Relaxed structures from a DFT study of the gas-phase oxidative addition Ir(hfac)(CO)2 + N2H4 → Ir(hfac)(NH2)2(CO)2; hfac: hexafluoroacetylacetonate

They can include metastable forms and fragments. Learned potentials proposed many of the starting structures.

A free molecule (7 C, 6 F, 5 H, 1 Ir, 2 N and 4 O atoms, singlet), relaxed in ωB97X-D3(BJ):
25
pbc="F F F"
Ir 1.027 0.668 0.962
C 2.09 1.883 -0.158
O 2.706 2.616 -0.76
C 2.476 0.196 2.032
O 3.334 -0.098 2.716
N 0.674 2.248 2.19
H -0.162 2.689 1.811
H 0.383 1.888 3.096
N -0.242 -0.52 1.983
H 0.188 -1.341 2.397
H -0.698 -0.023 2.742
O 1.243 -1.016 -0.316
C 0.318 -1.401 -1.071
C -0.907 -0.782 -1.364
H -1.584 -1.287 -2.048
C -1.297 0.453 -0.848
O -0.69 1.221 -0.05
C -2.643 1.058 -1.309
F -3.345 0.223 -2.088
F -3.398 1.369 -0.248
F -2.415 2.182 -2.008
C 0.649 -2.746 -1.761
F 0.86 -3.693 -0.835
F -0.332 -3.17 -2.571
F 1.765 -2.619 -2.495

The reactants' complex (7 C, 6 F, 5 H, 1 Ir, 2 N and 4 O atoms, singlet), relaxed in ωB97X-D3(BJ):
25
pbc="F F F"
Ir -1.135 1.839 0.918
C -2.197 2.761 -0.316
O -2.852 3.339 -1.047
C -1.105 3.33 1.995
O -1.069 4.253 2.671
O 1.079 -1.609 0.873
C 1.021 -2.002 -0.285
C 0.225 -1.481 -1.37
H 0.365 -1.901 -2.365
C -0.67 -0.456 -1.192
O -0.999 0.046 -0.061
C -1.361 0.16 -2.421
F -0.861 1.394 -2.654
F -1.196 -0.562 -3.537
F -2.681 0.295 -2.205
C 1.938 -3.198 -0.678
F 1.198 -4.235 -1.116
F 2.773 -2.843 -1.676
F 2.675 -3.616 0.351
N 1.358 1.249 2.55
H 1.673 1.734 1.718
H 2 0.474 2.701
N 0.065 0.695 2.247
H -0.408 0.546 3.133
H 0.164 -0.21 1.765
